Calculated properties

| Compound | Symmetry | Theory | Remark | Result | observed |
|---|---|---|---|---|---|
| Pb(111)–monolayer SnS2 interface | - | r2SCAN+rVV10 with HSE06 band edges | this method failed a lab check: a barrier's change between two contacts, against spectra | ΦBn 0.163 eV; ΦBp 2.30 eV | - |
| film of cubic GaAs(110) on orthorhombic perovskite YScO3(100), lattice match 2 | - | r2SCAN+rVV10 | - | ideal work of separation 1.29 J/m2; shortest nearest-neighbour distance across the interface 1.93 Å; interface dipole potential 1.27 eV | - |
| P213 CoSi(111) on P42/nmc ZrO2(101), fit 2 | - | r2SCAN+rVV10 | - | shortest nearest-neighbour distance across the interface 1.89 Å; interface dipole potential 0.516 eV | - |
| hexagonal MoS2(0001)/hexagonal MoTe2(0001) interface, lattice match 2 | - | r2SCAN+rVV10 with HSE06 band edges | - | valence-band edge of MoS2 above that of MoTe2 -0.399 eV; conduction-band edge of MoS2 above that of MoTe2 -0.162 eV | the interface of MoTe2 with MoS2: valence band offset = 0.9 eV (in size, atomically thin van der Waals heterostructure, XPS and UV-Vis absorption), conduction band offset = 0.46 eV (in size, atomically thin van der Waals heterostructure, XPS and UV-Vis absorption) |
| R-3m GeSb2Te4(0001) on R-3m Sb2Te3(0001) | - | r2SCAN+rVV10 with HSE06 band edges | - | valence-band edge of GeSb2Te4 above that of Sb2Te3 0.128 eV; conduction-band edge of GeSb2Te4 above that of Sb2Te3 0.143 eV | - |
| I4/mcm W5Si3(101) on Fm-3m K2Se(111) | - | r2SCAN+rVV10 with HSE06 band edges | this method failed a lab check: a barrier's change between two metals on one substrate | ΦBn 0.698 eV; ΦBp 2.26 eV | - |
| film of Y(0001) on YF3(001) | - | r2SCAN+rVV10 | - | interlayer distance at the interface 1.98 Å | - |
| cubic InP(110)/tetragonal CdSnP2(101) interface, lattice match 3 | - | r2SCAN+rVV10 with HSE06 band edges | - | valence-band edge of InP above that of CdSnP2 -0.113 eV; conduction-band edge of InP above that of CdSnP2 0.0701 eV | - |
| Fm-3m KBr(100) on R-3 Y6WO12(01-12), fit 2 | - | r2SCAN+rVV10 | - | ideal work of separation 0.891 J/m2; shortest nearest-neighbour distance across the interface 2.46 Å; interface dipole potential 1.00 eV | - |
| film of cubic LiBr(100) on rhombohedral NaErS2(10-14), lattice match 2 | - | r2SCAN+rVV10 | - | ideal work of separation 0.294 J/m2; shortest nearest-neighbour distance across the interface 2.48 Å; interface dipole potential 0.190 eV | - |
| Ta in contact with InP(001) | - | r2SCAN with HSE06 band edges | this method failed a lab check: a barrier's change between two contacts on one III–V crystal; this method failed a lab check: a barrier's change between two nitrides or other such compounds on Si or Ge | ΦBn 0.347 eV; ΦBp 0.989 eV | - |
| Na3CuTa4O12 | Pm | r²SCAN | - | bulk modulus B0 146 GPa | - |